Calculated properties

tetragonal Na3MoO4Cl (space group P4/nmm); DFT-r2SCAN; average second-order on-site IFC of Na atoms: 48 N/m; average second-order on-site IFC of Mo atoms: 979 N/m; average second-order on-site IFC of O atoms: 249 N/m; average second-order on-site IFC of Cl atoms: 59 N/m
Sr2TiO(PO4)2 (space group Cc); DFT-r2SCAN; average second-order on-site IFC of Sr atoms: 103 N/m; average second-order on-site IFC of Ti atoms: 369 N/m; average second-order on-site IFC of P atoms: 992 N/m; average second-order on-site IFC of O atoms: 317 N/m
monoclinic MoO3 (space group Pc); DFT-r2SCAN; average second-order on-site IFC of Mo atoms: 729 N/m; average second-order on-site IFC of O atoms: 266 N/m
skutterudite CoP3; DFT-r2SCAN; average second-order on-site IFC of Co atoms: 336 N/m; average second-order on-site IFC of P atoms: 239 N/m
orthorhombic SrTm2O4 (space group Pnma); DFT-r2SCAN; average second-order on-site IFC of Sr atoms: 125 N/m; average second-order on-site IFC of Tm atoms: 259 N/m; average second-order on-site IFC of O atoms: 156 N/m
orthorhombic TiSi (space group Cmcm); DFT-r2SCAN; average second-order on-site IFC of Ti atoms: 189 N/m; average second-order on-site IFC of Si atoms: 212 N/m
IrIn3 (space group Pnma); DFT-r2SCAN; average second-order on-site IFC of Ir atoms: 156 N/m; average second-order on-site IFC of In atoms: 98 N/m
Zn2ZrF8 (space group C2/m); DFT-r2SCAN; average second-order on-site IFC of Zn atoms: 164 N/m; average second-order on-site IFC of Zr atoms: 459 N/m; average second-order on-site IFC of F atoms: 119 N/m